Simulation summary

With HSE, we obtain for a threefold-coordinated Ga atom with one dangling bond and three N neighbours, near the interface between SiO$_2$ and the polar faces of Al$_{0.25}$Ga$_{0.75}$N (0.6 Å into the Al0.25Ga0.75N from interface 1, the metal face, (0001), of Al0.25Ga0.75N against SiO2, total charge 0, reaction: among the atoms of Ga-H + H′2, a step that breaks Ga-H and H-H and forms Ga-O and H-H) (remark: one path at one site in one model; the H2 is bound to the site; the products have a lower arrangement; not checked against measurements) a relative energy of the final state (zero = neutral passivated site alone + H$_2$ gas) of 0.26 eV.